{"formula": "zinc-blende GaAs", "sg": "F-43m", "case": "Pt on Ga's site, charge +1", "xc": "r²SCAN", "remark": "rough, as its electronic state depends on the k-points; rough, as its distortion may be an artifact of one k-point; sensitive to a small gap between the defect's levels", "on-site force constant of Pt along the softest direction [eV/Å²]": 10.3, "middle eigenvalue of the on-site force-constant matrix of Pt [eV/Å²]": 11.9, "on-site IFC of Pt (stiffest axis) [eV/Å²]": 13.3}